Calculated properties

CH3OH adsorbed on Ru(0001) precovered with 11.8 F per nm², 1.02 nm² cell; optB88-vdW//rev-vdW-DF2 (remark: the same calculation in rev-vdW-DF2 missed its lab check on clean surfaces); adsorption energy ΔE_ads (exothermic negative): -1.49 eV; E_ads − E_ads(clean surface), positive if weaker: -0.70 eV
O2 adsorbed on Rh(111) precovered with 1.3 hfac per nm², 1.57 nm² cell, hfac: hexafluoroacetylacetonate; rev-vdW-DF2 (remark: this method missed its lab check on clean surfaces); adsorption energy ΔE_ads (exothermic negative): -1.71 eV
O2 adsorbed on β-Si3N4(0001) with 6.0 Cl and 6.0 NH per nm², coverage 0.67 per nm², intact; HSE06-D3//r2SCAN+rVV10 (remark: not checked against measurements); adsorbate binding energy E_b (more negative = stronger binding): -0.08 eV
EtSH adsorbed on Ge(100)-(2×1), with one SH and one H on each dimer, and every SH on the same side of the row, undissociated, 0.78 molecules/nm²; r2SCAN+rVV10 (remark: not checked against measurements); adsorbate binding energy E_b (more negative = stronger binding): -0.43 eV
CH3OH adsorbed on (CH3)3CN-precovered Mo(110) with 2.9 (CH3)3CN per nm², cell cross-section 1.75 nm^2; r2SCAN+rVV10//rev-vdW-DF2 (remark: the same calculation in rev-vdW-DF2 missed its lab check on clean surfaces); adsorption energy ΔE_ads (exothermic negative): -0.57 eV
Pt(CH3)2(CO)2 on Pt(111); rev-vdW-DF2 (remark: this method missed its lab check); adsorption energy ΔE_ads (exothermic negative): -2.74 eV; formation energy relative to Pt(s), CH4(g), H2O(g) and H2(g): 3.54 eV
AlCl on Al/Cu-terminated η2-CuAl(001) (axis setting b < c < a); RPBE//rev-vdW-DF2 (remark: the same calculation in rev-vdW-DF2 missed its lab check); adsorption energy ΔE_ads (exothermic negative): -1.42 eV; formation energy relative to Al(s), HCl(g) and H2(g): -1.08 eV
H2 adsorbed on Al/Ir-terminated IrAl(110) precovered with 2.9 N(CH3)2 per nm², 1.02 nm² cell; r2SCAN+rVV10//rev-vdW-DF2 (remark: the same calculation in rev-vdW-DF2 missed its lab check on clean surfaces); adsorption energy ΔE_ads (exothermic negative): -0.07 eV
Sc(N(CH3)2)3 adsorbed on Al/Sc-terminated Al3Sc(111) precovered with 10.3 Sc per nm², cell cross-section 2.03 nm^2; optB88-vdW//rev-vdW-DF2 (remark: the same calculation in rev-vdW-DF2 missed its lab check on clean surfaces); adsorption energy ΔE_ads (exothermic negative): -4.71 eV; E_ads − E_ads(clean surface), positive if weaker: -1.78 eV
Si2H6 adsorbed on Co/Si-terminated CoSi(100) precovered with 2.6 acac per nm², 1.56 nm² cell, acac: acetylacetonate; r2SCAN+rVV10//rev-vdW-DF2 (remark: the same calculation in rev-vdW-DF2 missed its lab check on clean surfaces; the surface itself rearranges; the layer rearranges into a higher form than its reference, and a lower one may exist; it may split as it lands; the slab's lower magnetic state isn't used); adsorption energy ΔE_ads (exothermic negative): -0.70 eV
Mo(CO)6 at Si-terminated MoSi2(112) (tetragonal polymorph) precovered by 8.5 CO per nm², cell cross-section 1.65 nm^2; RPBE//rev-vdW-DF2 (remark: the same calculation in rev-vdW-DF2 missed its lab check on clean surfaces; the surface itself rearranges; the layer rearranges into a lower form than its reference; an adsorbed state may be short-lived; may include a further rebuilding of the surface; the layer is metastable); adsorption energy ΔE_ads (exothermic negative): 2.99 eV; E_ads − E_ads(clean surface), positive if weaker: 1.98 eV
AlEt3 adsorbed on bare monoclinic HfO2(001), undissociated, 0.95 molecules/nm²; ωB97M-V//r2SCAN+rVV10 (remark: not checked against measurements; counts from the monomer, though the vapour can be largely dimers; the surface is metastable, as it has a lower form; at best metastable, as a reacted form is lower in r2SCAN+rVV10); adsorbate binding energy E_b (more negative = stronger binding): -2.74 eV
aniline adsorbed on AlN(0001), with three F for every four top Al atoms, undissociated, 1.00 molecules/nm²; RPBE-D3//r2SCAN+rVV10 (remark: not checked against measurements; the slab has an unscreened polarization field; a bond of the surface opens); adsorbate binding energy E_b (more negative = stronger binding): -3.21 eV
HNMe2 adsorbed on fluorinated rutile GeO2(110), with 5.6 terminal F and 5.6 bridging F per nm², undissociated, 0.93 molecules/nm²; r2SCAN+rVV10 (remark: not checked against measurements; the gap nearly closes, so it's sensitive to the cell and method; depends on the slab's thickness); adsorbate binding energy E_b (more negative = stronger binding): -0.67 eV
CH3I on the Al-terminated (100) surface of NiAl; optB88-vdW//rev-vdW-DF2 (remark: the same calculation in rev-vdW-DF2 missed its lab check); adsorption energy ΔE_ads (exothermic negative): -0.77 eV; formation energy relative to CH4(g), HI(g) and H2(g): -0.13 eV
C2H4 on free-standing single-layer h-BN, undissociated, 0.74 molecules/nm²; HSE06-D3//r2SCAN+rVV10 (remark: not checked against measurements); adsorbate binding energy E_b (more negative = stronger binding): -0.21 eV
SiH3Cl on the Si-terminated (110) surface of Mo3Si precovered with 8.9 Cl/nm², cell cross-section 1.35 nm^2; RPBE//rev-vdW-DF2 (remark: the same calculation in rev-vdW-DF2 missed its lab check on clean surfaces); adsorption energy ΔE_ads (exothermic negative): 0.08 eV
W(NtBu)2(NMe2)2 adsorbed on fluorinated bixbyite In2O3(111), with 3.4 bridging F per nm², coverage 0.56 per nm², intact; r2SCAN+rVV10 (remark: not checked against measurements; a bond of the surface opens); adsorbate binding energy E_b (more negative = stronger binding): -2.43 eV
SiH3CH3 on Ni/Si-terminated NiSi(111) in the presence of preadsorbed silicon (2.6 × 10¹⁴ atoms/cm²), cell cross-section 1.16 nm^2; rev-vdW-DF2 (remark: this method missed its lab check on clean surfaces); adsorption energy ΔE_ads (exothermic negative): -0.31 eV; E_ads − E_ads(clean surface), positive if weaker: 0.06 eV
cyclo-C(CHCH3)CHCHCHCH adsorption structure on CoSi2(110) with Co/Si surface termination; RPBE//rev-vdW-DF2 (remark: the same calculation in rev-vdW-DF2 missed its lab check); adsorption energy ΔE_ads (exothermic negative): -0.53 eV; formation energy relative to CH4(g) and H2(g): 8.50 eV
ClF3 adsorbed on bare hexagonal La2O3(0001), coverage 0.83 per nm², intact; RPBE-D3//r2SCAN+rVV10 (remark: not checked against measurements; at best metastable, as a reacted form is lower in r2SCAN+rVV10); adsorbate binding energy E_b (more negative = stronger binding): -1.56 eV
NH2 on clean anatase TiO2(001), undissociated, 0.78 molecules/nm²; r2SCAN+rVV10 (remark: not checked against measurements; the real surface's reconstruction is left out; the surface is metastable, as it has a lower form; a bond of the surface opens); adsorbate binding energy E_b (more negative = stronger binding): -1.65 eV
Si2H6 on the Si-terminated (10-12) surface of NbSi2 precovered with 6.5 Br/nm², cell cross-section 1.53 nm^2; RPBE//rev-vdW-DF2 (remark: the same calculation in rev-vdW-DF2 missed its lab check on clean surfaces; the surface itself rearranges; an adsorbed state may be short-lived); adsorption energy ΔE_ads (exothermic negative): 0.23 eV
Ni(CO)4 on the Si-terminated (111) surface of NiSi2 precovered with 7.8 Cl/nm², cell cross-section 1.15 nm^2; r2SCAN+rVV10//rev-vdW-DF2 (remark: the same calculation in rev-vdW-DF2 missed its lab check on clean surfaces); adsorption energy ΔE_ads (exothermic negative): -0.34 eV; E_ads − E_ads(clean surface), positive if weaker: 0.09 eV